- InGaZnO4 (IGZO) (space group P2/m), Os(Ga), Ga and Zn ordered in rows, charge 0, spin 3/2, about Cs symmetry, nucleus: Zn with 4 O at 1.96 to 2.01 Å, 3.54 Å from the atom with the most spin, mean of 2 alike: DFT-HSE06 N↑ − N↓ in the atom's Voronoi cell 0.008 electrons, atomic s spin population ρ_s (PAW sphere) 0.002 electrons, spin-up minus spin-down p occupation in the atom's PAW sphere 0.002 electrons, d contribution to the site's PAW-sphere spin magnetisation 0.002 electrons
- monoclinic hafnium oxide (space group P2_1/c), Mg(Hf)–W(Hf), charge -2, spin 1, about C1 symmetry, nucleus: Hf with 7 O at 2.04 to 2.24 Å, 3.42 Å from the atom with the most spin: r2SCAN on HSE06 geometries N↑ − N↓ in the atom's Voronoi cell 0.004 electrons
- HfZrO4 (HZO) (space group Pc), N(O)–W(Hf), polar orthorhombic phase, Hf and Zr in alternate (001) planes, charge -1, spin 1, on the O site with 2 Hf and 2 Zr at a mean 2.19 Å, about C1 symmetry, nucleus: Zr with 7 O at 2.04 to 2.25 Å, 3.44 Å from the atom with the most spin: DFT-HSE06 N↑ − N↓ in the atom's Voronoi cell 0.005 electrons, atomic s spin population ρ_s (PAW sphere) 0.002 electrons, d contribution to the site's PAW-sphere spin magnetisation 0.003 electrons
- 4H-silicon carbide, Au(Si), 4H polytype, charge -1, spin 1, on the hexagonal site of Si, about Cs symmetry, nucleus: Si with 4 C at 1.82 to 1.89 Å, 3.16 Å from the atom with the most spin: r2SCAN on HSE06 geometries (remark: the ground state is unsure) N↑ − N↓ in the atom's Voronoi cell 0.001 electrons
- monoclinic zirconia (space group P2_1/c), F(O)–Y(Zr), charge +1, spin 1/2, on the O site with 3 Zr at a mean 2.09 Å, about C1 symmetry, nucleus: Y with 6 O at 2.17 to 2.40 Å and 1 F at 2.23 Å, part of the defect, 2.4 Å from the atom with the most spin: r2SCAN on HSE06 geometries N↑ − N↓ in the atom's Voronoi cell -0.001 electrons
- silicon-I, Au(Si)–Ga(Si), charge +1, spin 1/2, about Cs symmetry, nucleus: Si with 4 Si at 2.36 Å, 3.78 Å from the atom with the most spin: DD-PBE0 on HSE06 geometries N↑ − N↓ in the atom's Voronoi cell 0.020 electrons
- sinoite (disilicon dinitride oxide), Al(Si)–Al(Si), charge 0, spin 1, about C1 symmetry, nucleus: Si with 1 O at 1.61 Å and 3 N at 1.71 to 1.73 Å, 1.73 Å from the atom with the most spin: PBEsol on HSE06 geometries N↑ − N↓ in the atom's Voronoi cell 0.004 electrons
- hexagonal lanthanum oxide, F(O)–Ge(La), charge +1, spin 1/2, on the O site with 6 La at a mean 2.73 Å, about Cs symmetry, nucleus: La with 6 O at 2.33 to 2.69 Å and 1 F at 2.69 Å, 3.97 Å from the atom with the most spin, mean of 2 alike: DFT-HSE06 (remark: this charge is never the stable one) N↑ − N↓ in the atom's Voronoi cell 0.005 electrons, spin-up minus spin-down p occupation in the atom's PAW sphere 0.001 electrons, d contribution to the site's PAW-sphere spin magnetisation 0.002 electrons, f-orbital spin population in the atom's PAW sphere 0.001 electrons